DFT results

bcc-W Σ17(334) STGB ([1-10] tilt axis); r²SCAN; distance from the center of the largest interstitial hole to the nearest nucleus 2.18 Å